At the DFT (PBEsol) level, Zr2B2N [R-3m, #166] shows a total magnetic moment per atom of 0.00 μB per atom.